Computed values

Within GGA-PBE, Ba3Pb5 (Cmcm) is found to have an enthalpy of formation of -0.5 eV atom⁻¹.
Within r2SCAN+rVV10, cesium nonachlorodibismuthate (Cs3Bi2Cl9) (P-3m1) is found to have an enthalpy of formation of -1.8 eV atom⁻¹.